Calculated properties

zinc-blende SiC, complex formed by a C antisite on the Si site and a H interstitial (C_Si–H_i), 3C polytype, charge 0, spin 1/2, about C3v symmetry, nucleus: C with 4 Si at 1.88 to 1.89 Å, 4.37 Å from the atom with the most spin, mean of 3 alike
functional: DFT-HSE06
A(¹³C) principal value (smallest in magnitude): 21.6 MHz
¹³C hyperfine tensor eigenvalue with the second-largest absolute value: 21.6 MHz
¹³C hyperfine principal value Azz (largest in magnitude): 25.2 MHz
core spin-polarisation contribution to the ¹³C Fermi contact term: -0.68 MHz

C (Fd-3m), Be on C's site next to interstitial H, charge 0, spin 1/2, about Cs symmetry, nucleus: C with 1 H at 1.10 Å, 3 C at 1.52 to 1.54 Å and 1 Be at 1.87 Å, 2.75 Å from the atom with the most spin
functional: DFT-HSE06
remark: probably depends on the cell's size
A(¹³C) principal value (smallest in magnitude): -0.18 MHz
¹³C hyperfine tensor eigenvalue with the second-largest absolute value: -0.20 MHz
¹³C hyperfine principal value Azz (largest in magnitude): 19.2 MHz
core spin-polarisation contribution to the ¹³C Fermi contact term: -7.00 MHz

h-BN (P63/mmc), C on B's site next to a vacancy of N, at the measured lattice, charge +1, spin 1/2, about C2v symmetry, nucleus: C with 2 N at 1.32 Å, part of the defect and with the most spin
functional: DFT-HSE06
A(¹³C) principal value (smallest in magnitude): 541 MHz
¹³C hyperfine tensor eigenvalue with the second-largest absolute value: 556 MHz
¹³C hyperfine principal value Azz (largest in magnitude): 711 MHz
core spin-polarisation contribution to the ¹³C Fermi contact term: -54.6 MHz